DFT results

PBEsol on r2SCAN geometries run on an extra Ir atom in hydrogenated amorphous carbon (a-C:H) with 36% H, charge +1, Fermi level at mid-gap, mean over cells' lowest sites (remark: not checked against measurements; the glass is a bond-switching model; charge or spin leaves the guest in some cells) finished: solution energy relative to bulk Ir = 3.13 eV, dissolution energy with respect to a free Ir atom = -5.25 eV